[LDA] tetragonal K4IrO4 (space group No. 87), neutral vacant oxygen site, 36-atom supercell, referenced to the pure elements (remark: doubtful: it includes the strain energy of another functional's geometry): formation energy = 4.17 eV
[HSE06@PBE] rhombohedral In2SeS (space group No. 160), two-dimensional crystal, 2L (remark: doubtful): electron affinity = 4.65 eV
[GGA-PBEsol] CsLiS (space group P63/mmc), (11-20) surface, 8.5 Å film: surface energy = 0.34 J/m²
[HSEsol] Sb4SeS5, sheet (remark: doubtful): electron affinity = 4.76 eV
[r²SCAN] MgZnSe2 (space group P3m1), Al substituting for Zn, 1 in 9 (remark: doubtful): net spin moment of the cell = 0.250 μB, largest spin moment on one atom = 0.031 μB
[GGA-PBE] tetragonal Fe4Ni (001) (space group No. 139), 14.2 Å thick layer: surface energy = 2.42 J/m²
[PET-OMat-S (machine-learned potential)] tetragonal sodium iron arsenide (space group No. 129), cobalt on the iron site, 1 in every 8 substituted: substitution energy = -0.30 eV
[r2SCAN+SOC] cubic NaTh3 (space group No. 221): volume = 32.1 Å³ per atom
[GGA-PBE] monoclinic AlInGa4P4As2 (space group No. 8) (remark: doubtful: it includes the strain energy of another functional's geometry): energy of mixing from InGa2P2As and AlGa2P2As in the Imm2 structure = 3.625 meV/atom
[PET-OMat-S (machine-learned potential)] indium arsenide, neutral indium antisite on the arsenic site, supercell of 32 atoms, under arsenic-rich conditions: formation energy = 2.36 eV
[GGA-PBEsol] monoclinic ZrSnS4 (space group No. 10), two-dimensional crystal, 2L: ionization potential = 6.54 eV
[HSE06@PBE] hexagonal cadmium telluride (10-10), 12.1 Å thick layer: electron affinity = 3.91 eV [lab value: CdTe (cubic, F-43m): electron affinity = 4.28 eV]
[r2SCAN+D3(BJ)] β-brass (CuZn) (space group No. 221), (110) surface, 10.5 Å thick layer (remark: doubtful): density of states within about 0.2 eV of the Fermi level = 0.262 states/eV per atom
[MACE-MPA-0 (machine-learned potential)] hexagonal Fe3Sn (0001) (space group No. 194), 8.5 Å thick layer: surface energy = 1.37 J/m²
[HSE06@PBE] rhombohedral SiGe (11-20) (space group No. 160), H-terminated 13.9 Å slab: electron affinity = 3.42 eV
[HSE06@PBE] tetragonal hafnium oxide, zirconium on the hafnium site, 1 in every 8 substituted: calculated widest gap near the Fermi level = 6.460 eV, calculated gap between filled and empty levels = 6.460 eV [lab value: undoped HfO2 (phase not stated): band gap = 5.68 eV]